DFT results

At the TPSS level, Pt₂Co₂Fe in I4/mmm shows a density of states within about 0.2 eV of the Fermi energy of 0.830 states/eV per atom, a spin polarization P close to the Fermi level of -53.80 % and a highest spin moment of any atom of 2.759 Bohr magnetons. At the rev-vdW-DF2 level, NbSiC₂ in R3m shows a density of states within about 0.2 eV of the Fermi energy of 0.462 states/eV per atom and a mean magnitude of the group velocity on the Fermi surface of 3.431 10⁵ m/s. According to LDA, Ge2Al2Se5 in P-3m1 (remark: doubtful) has a density of states within about 0.2 eV of the Fermi energy of 0.044 states/eV per atom. According to PBE, B1 TaC (+2% uniaxial deformation along [111]) has a density of states within about 0.2 eV of the Fermi energy of 0.325 states/eV per atom, a mean magnitude of the group velocity on the Fermi surface of 9.294 10⁵ m/s, an energy relative to the unstrained structure of 5.385 meV per atom and a uniaxial stress (tension positive) of 8.292 GPa. At the SCAN level, WTaCN in Cm shows a density of states within about 0.2 eV of the Fermi energy of 0.086 states/eV per atom. At the PBE level, NbTiLaKO₆ in F4̄3m (pressure: 2.5 GPa) shows a density of states within about 0.2 eV of the Fermi energy of 0.211 states/eV per atom. At the PBEsol level, ordered ZnS₀.₅Se₀.₅ in R3̄m shows a density of states within about 0.2 eV of the Fermi energy of 0.178 states/eV per atom and a mean magnitude of the group velocity on the Fermi surface of 3.769 10⁵ m/s. In the lab, FeTe (P4/nmm) shows an ordered moment of 2 μB (for Fe, approximate, slightly off-stoichiometric). According to r2SCAN+rVV10, tetragonal FeTe in P4/nmm has a density of states within about 0.2 eV of the Fermi energy of 0.553 states/eV per atom, a mean magnitude of the group velocity on the Fermi surface of 3.815 10⁵ m/s, a spin polarization P close to the Fermi level of 18.67 % and a highest spin moment of any atom of 2.686 Bohr magnetons. According to PBEsol, Mn2B in I4/mcm has a density of states within about 0.2 eV of the Fermi energy of 0.809 states/eV per atom. At the LDA level, CoFe in Pm3̄m (in the TiCo lattice) (remark: doubtful) shows a density of states within about 0.2 eV of the Fermi energy of 0.774 states/eV per atom, a mean magnitude of the group velocity on the Fermi surface of 3.184 10⁵ m/s and a spin polarization P close to the Fermi level of -59.87 %. According to PBEsol, A15-type V₃Ge has a density of states within about 0.2 eV of the Fermi energy of 1.474 states/eV per atom. According to LAK, ordered Hf₀.₈Zr₀.₂N in I4/mmm ((001) plane strained biaxially by -1%) has a density of states within about 0.2 eV of the Fermi energy of 0.286 states/eV per atom.